{"compound": "Tl5Ir3O14(11-20)", "space_group": "R-3m, No. 166", "method": "r2SCAN", "surface energy γ [J/m²]": 1.1}
{"compound": "ScZr4Co2Ni3Sn5(100)", "space_group": "C2, No. 5", "method": "r2SCAN", "surface energy γ [J/m²]": 1.8}